DFT results

formula  symmetry  theory  remark  energy of formation [eV per atom]
Ga3Al2P4As  R3m  rSCAN  doubtful: it includes the strain energy of another functional's geometry  -0.59
ordered Y2Si2.5Ge0.5  C2/m  BEEF-vdW  doubtful: it includes the strain energy of another functional's geometry  -0.67
In2NaAgSe4  I-42m  OFR2  -  -0.65
CoTi2Si2  P4/mbm  hybrid DFT (HSE06)  -  -0.70
Pt5Cr  Cmmm  DFT (PBEsol)  -  -0.17
TiCu2SeTe2  Cmc21  DFT (PBEsol)  -  -0.39
LaLuK2F8  P4/mmm  BEEF-vdW  doubtful: it includes the strain energy of another functional's geometry  -3.77
Pt3MnO6  Cmmm  DFT (PBEsol)  not the ground state  -0.76
GaPt6Ta  P4/mmm  TM  -  -0.62
Ni3Co  I4/mmm  RPA@PBEsol  doubtful: it includes the strain energy of another functional's geometry  0.01
InV2O6  C2/m  WC  doubtful: it includes the strain energy of another functional's geometry  -2.18
ZnSr3O4  Amm2  hybrid DFT (HSE06)  doubtful: two programs disagree under PBEsol  -2.29